First-principles data

When BiPdRh [P4/nmm] is calculated with DFT (r2SCAN), the colour CIELAB (L*) is 81, the colour CIELAB (a*) is 3, the colour CIELAB (b*) is 4 and the colour CIELAB (C*) is 5.
When C₅H₄CuO₄ [P4₁2₁2] is calculated with r2SCAN+rVV10, the gap slope with pressure is -7.8 meV/GPa, the computed gap slope with log volume is 0.15 eV, the computed least direct gap slope with log volume is 0.15 eV, the log moment slope with log volume is 0.02 and the hydrostatic bulk modulus is 18.9 GPa.
When KAgCoBr4 [I-4] is calculated with r2SCAN+U+rVV10, the field gradient Vzz (Co) is 11.3 ×10²¹ V/m², the field gradient's asymmetry (Co) is 0.00, the quadrupole coupling size (Co) is 115 MHz, the highest NQR line (Co) is 24.6 MHz, the field gradient Vzz (Br) is 15.5 ×10²¹ V/m² and the field gradient's asymmetry (Br) is 0.61.
We ran DFT (r2SCAN) on Pd₃Pt₂Sb₂ [C2/m] and found that its mean Bader basin volume (Pd) is 17.0 Å³, its mean Bader basin volume (Pt) is 18.9 Å³ and its mean Bader basin volume (Sb) is 17.5 Å³.
When GeLa₂Te [R-3m] is calculated with r2SCAN+rVV10, the computed band gap is 0.00 eV.
When the 121Sb Mössbauer spectrum of LaAgSbF [P4/nmm] is calculated with DFT (r2SCAN), the isomer shift against InSb (Sb) is 1.51 mm/s, the quadrupole coupling (Sb) is -4.69 mm/s, the field gradient Vzz (Sb) is 10.7 ×10²¹ V/m² and the field gradient's asymmetry (Sb) is 0.00.
When Co4IrS8 [C2/m] is calculated with DFT (r2SCAN), the cohesive energy with spin-orbit coupling is 4.16 eV/atom.
We ran r2SCAN+U on O₉SnV₃ [Cc] and found that its shear modulus is 25.7 GPa, its Young's modulus is 63.4 GPa, its Poisson ratio is 0.24, its density is 3.28 g/cm³, its hydrostatic bulk modulus is 38.2 GPa and its universal anisotropy index is 0.87.
When FeH₆N₂O₄P [Pnma] is calculated with r2SCAN+U, the volume is 8.8 Å³/atom.
We ran r2SCAN+rVV10 shifted to the HSE06 gap on AlBaCeS₄ [P2₁/m] and found that its onset of direct absorption at 1 per μm is 2.89 eV, its computed onset above band gap is 0.28 eV, its onset of direct absorption at 10 per μm is 4.87 eV, its direct absorption at 589 nm is 0.00 per μm and its efficiency of an ideal solar cell 0.5 μm thick by direct absorption is 3.1 %.
When Ca2Pt2In3 [C2/m] is calculated with DFT (r2SCAN), the nearest neighbours (Pt–In) is 2.74 Å and the nearest neighbours (Ca–Pt) is 3.01 Å.
When LaRb₂Se₄U [P2/m] is calculated with r2SCAN+rVV10, the nearest neighbours (U–Se) is 2.97 Å, the nearest neighbours (La–Se) is 3.02 Å and the nearest neighbours (Rb–Se) is 3.43 Å.
We ran DFT (r2SCAN) on CFe₂Si₂Sr₂ [C2/m] and found that its elastic constant (C44) is 39.9 GPa, its elastic constant (C55) is 38.8 GPa, its elastic constant (C66) is 46.8 GPa, its elastic constant (C15) is -9.7 GPa, its elastic constant (C25) is 6.4 GPa and its elastic constant (C35) is -19.4 GPa.
When C₁₈H₁₈Br₂O₁₀ [P-1] is calculated with r2SCAN+rVV10, the hole mass (along a) is 1.9 m_e and the hole mass (at 12° from c) is 50 m_e.
We ran r2SCAN+rVV10 on AgLuTe₂ [P-3m1] and found that its energy above hull is 8 meV/atom, its cohesive energy is 4.18 eV/atom, its density is 8.14 g/cm³ and its formation energy with spin-orbit coupling is -0.980 eV/atom. When AgLuTe2 (trigonal, CuScS2 type, P3m1) is measured, the density is 8.06 g/cm³ (X-ray).
When Sn₅Y₂ [Pmmn] is calculated with DFT (r2SCAN), the interband ε2 (0.5 eV) is 84, the interband ε2 (0.75 eV) is 65, the interband ε2 (1 eV) is 43, the interband ε2 (1.25 eV) is 35, the interband ε2 (1.5 eV) is 28 and the interband ε2 (2 eV) is 19.
When Al₂B₈Ba₄Br₃NaO₁₈ [P4₂nm] is calculated with DFT (r2SCAN), the mean Bader basin volume (Na) is 10.2 Å³, the mean Bader basin volume (Ba) is 25.0 Å³, the mean Bader basin volume (Al) is 3.5 Å³, the mean Bader basin volume (B) is 1.4 Å³, the mean Bader basin volume (O) is 15.4 Å³ and the mean Bader basin volume (Br) is 36.2 Å³.
When Y3ScSe4 [Cmmm] is calculated with DFT (r2SCAN), the shear modulus is 37.9 GPa, the Young's modulus is 98.9 GPa, the Poisson ratio is 0.31, the density is 5.65 g/cm³, the hydrostatic bulk modulus is 84.8 GPa and the universal anisotropy index is 3.5.
We ran r2SCAN+rVV10 on As₂SrZr [R-3m] and found that its reflectance (450 nm) is 25 %, its reflectance (550 nm) is 38 %, its reflectance (633 nm) is 45 % and its reflectance (650 nm) is 45 %.
We ran r2SCAN+rVV10 on BiLa₂Sb [R-3m] and found that its states at the Fermi level per eV per atom of its element (La 5d) is 0.070, its states at the Fermi level per eV per atom of its element (La 4f) is 0.019, its states at the Fermi level per eV per atom of its element (Bi 6s) is 0.00, its states at the Fermi level per eV per atom of its element (Bi 6p) is 0.070, its states at the Fermi level per eV per atom of its element (Sb 5s) is 0.00 and its states at the Fermi level per eV per atom of its element (Sb 5p) is 0.058.
When C₁₉H₁₇ClO₂ [P-1] is calculated with hybrid DFT (HSE06), the computed least direct gap is 3.97 eV and the computed band gap with spin-orbit coupling is 3.91 eV.
We ran DFT (r2SCAN) on CuP₂Y [P4/nmm] and found that its colour CIELAB (L*) is 70, its colour CIELAB (a*) is 0.00, its colour CIELAB (b*) is 6 and its colour CIELAB (C*) is 6.
When CaGe₂PdPt [P4/nmm] is calculated with DFT (r2SCAN), the computed band gap is 0.00 eV.
We ran DFT (r2SCAN) on Cr₅P₃Zr [P2₁/m] and found that its states at the Fermi level is 0.42 per eV per atom.